First-principles data

## CrBaF4(101) slab (I4/mcm), terminated by F over Ba, from the bulk band edges
DFT-HSE06 results
IP: 4.35 eV

## LaP5(010) slab (P21/m), terminated by 2 P over P, from the bulk band edges
DFT-HSE06 results
IP: 5.11 eV

## La3FeSiS7 (P63), (11-20) surface, ending in La over La and S, from the bulk band edges
DFT-r2SCAN results
IP: 2.51 eV

## Cu4FeGe2S7 (C2), (100) surface, ending in CuS over CuS and GeS, from the bulk band edges
DFT-HSE06 results
IP: 6.02 eV

## Ga2MnSe4(001) slab (I-4), terminated by half a plane of Ga over 2 Se, from the bulk band edges
DFT-r2SCAN results
IP: 5.84 eV

## SrInAsO (P63mc), (10-10) surface, ending in half a plane of In2O2 over SrAs, from the bulk band edges
DFT-HSE06 results
IP: 4.25 eV

## NH4BPO4F(110) slab (P213), terminated by 2 H (out of 3 H) over half a plane of N2O2, H, H (out of 3 H) and H, from the bulk band edges
DFT-r2SCAN results
IP: 7.55 eV

## AlLaBaO4(001) slab (P212121), terminated by La over O, from the bulk band edges
DFT-r2SCAN results
IP: 4.47 eV

## InSiSe3(001) slab (C2/m), terminated by Se over Si, from the bulk band edges
DFT-HSE06 results
IP: 5.57 eV

## Mg4(CN2)N2 (Pnma), (102) surface, ending in N (out of MgCN5) over C (out of MgC), Mg (out of MgC), Mg, MgN, MgCN4 (out of MgCN5) and 2 N, from the bulk band edges
DFT-HSE06 results
IP: 4.82 eV

## CdMgS2(100) slab (P-4m2), terminated by MgS over CdS, from the bulk band edges
DFT-r2SCAN results
IP: 6.35 eV

## Tl5Se2I(112) slab (I4/mcm), terminated by half a plane of Tl over Tl, from the bulk band edges
DFT-HSE06 results
IP: 4.03 eV

## Li7NbO6 (R3), (0001) surface, ending in 3 Li over 3 O and Li, from the bulk band edges
DFT-r2SCAN results
IP: 4.49 eV

## AgCu2AsS4 (I-42m), (102) surface, ending in S over AgCu2AsS2, from the bulk band edges
DFT-HSE06 results
IP: 6.16 eV

## palmierite-type V2Sr3O8(0001) slab, terminated by Sr over 3 O, from the bulk band edges
DFT-r2SCAN results
IP: 4.69 eV

## SnZnSbAs(001) slab (Cc), terminated by half a plane of SbAs over ZnSn, from the bulk band edges
r2SCAN+rVV10 results
IP: 4.74 eV

## Ga4SbAs3 (P-43m), (210) surface, ending in half a plane of Ga over Ga and 2 As, from the bulk band edges
r2SCAN+rVV10 results
IP: 4.85 eV

## TlBe2BO3F2(10-14) slab (R32), terminated by O over Be, from the bulk band edges
DFT-HSE06 results
IP: 8.05 eV

## MnZrB2O6(10-14) slab (R-3), terminated by O over O and MnZrB2O2, from the bulk band edges
r2SCAN+U results
IP: 6.58 eV

## half-Heusler SnCoTa(311) slab (F-43m), terminated by half a plane of Sn over Ta, from the bulk band edges
DFT-r2SCAN results
IP: 4.99 eV

## Mg2NiTa2O8 (C2/c), (001) surface, ending in half a plane of O over O, half a plane of O and O, from the bulk band edges
DFT-HSE06 results
IP: 7.87 eV

## Ti8O15 (P-1), (001) surface, ending in O over Ti2O, from the bulk band edges
r2SCAN+U results
IP: 4.33 eV

## MgB2S4O16(11-1) slab (C2/c), terminated by O over O, O, S and MgO, from the bulk band edges
DFT-r2SCAN results
IP: 9.93 eV

## AlHg2AgTe4(001) slab (I-42m), terminated by half a plane of Hg over 2 Te, from the bulk band edges
DFT-HSE06 results
IP: 5.28 eV